With GGA-PBEsol, we obtain for Sc6Ru3Pd2 (space group Immm) a B0 of 125 GPa. With SevenNet-0 (machine-learned potential), we obtain for VMn₃Se₆ (vanadium manganese selenide) (space group R3̄, no. 148) a B0 of 45 GPa.